Calculated properties

Q: What does DFT-PBEsol give for Zr3SeS2 in R32?
A: The volume is 18.0 A^3/atom.

Q: What does SCAN give for Nb1 Pd1 in P4/nmm, no. 129 (remark: doubtful: it includes the strain energy of another functional's geometry)?
A: The formation energy per atom is -0.34 eV/atom.

Q: What does DFT-HSE06 give for Nb1 S1 in Pnma, no. 62 (in the unit cell of VS)?
A: The D(E) averaged from about 0.4 eV below to about 0.4 eV above EF is 0.370 states/eV per atom.

Task: estimate the DFT-PBEsol result for Al1 Ga1 V6 in Pm-3, no. 200 (in the unit cell of V6AlSn).
Answer: net magnetization 0.18 μB/atom

Task: estimate the DFT-r2SCAN result for H2 Rb2 Te1 in C2/c, no. 15.
Answer: shortest Rb–neighbor distance in the first coordination shell 3.476 angstrom and maximum distance from Rb to its first-shell neighbors 4.405 angstrom

Task: estimate the r2SCAN+D3(BJ) result for Hf2 S5 Se1 Ti1 in Cm, no. 8 (+4.5% strain applied along the [100] axis).
Answer: volume 22.4 A^3/atom

Task: estimate the DFT-r2SCAN result for Mg3 O5 Zn2 in I4/mmm, no. 139.
Answer: average lattice thermal conductivity at room temperature 14.46 W/(m·K), lattice thermal conductivity perpendicular to the c axis at room temperature 16.16 W/(m·K) and mean κ_lat of the monoisotopic crystal at room temperature 14.80 W/(m·K)

Q: What does DFT-PBEsol give for Lu4SnC2Sb in P-6m2 (on the lattice of Sc4SnC2Sb)?
A: The lowest optical-branch frequency at the BZ center (negative for an imaginary mode) is 50.15 cm-1.

Task: estimate the DFT-r2SCAN result for Hf1 Nb1 Si2 Y2 in P-4m2, no. 115 (in the unit cell of Y2TaNbSi2).
Answer: average nearest-neighbor distance ⟨dNN⟩ 2.832 angstrom and ⟨d⟩ from the Hf site to its 8 NNs 2.806 angstrom

Q: What does DFT-HSE06 give for SrInO6I in P312?
A: The calculated min. direct gap is 4.301 eV.

Q: What does DFT-PBEsol give for Ba2 In1 O6 P1 in Fm-3m, no. 225 ((001) biaxial strain, ε = +2.25%)?
A: The calculated min. direct gap is 0.315 eV.

Q: What does DFT-HSE06 give for YRu2Zn2C in P4/mmm?
A: The formation energy per atom is -0.36 eV/atom.

Q: What does N12 give for CaYC4 in Cmmm?
A: The calculated band gap Eg is 0.00 eV.

Task: estimate the optB88-vdW result for H2 Hf1 Te1 in R3m, no. 160.
Answer: electron effective mass m* 0.30 m_e

Q: What does DFT-HSE06 give for double perovskite Ba2ZnWO6?
A: The calculated min. direct gap is 4.637 eV.

Task: estimate the PET-OMat-S (machine-learned potential) result for MgPb2SnTe4 in C2/m.
Answer: lowest optical-branch frequency at the BZ center (negative for an imaginary mode) 35.82 cm-1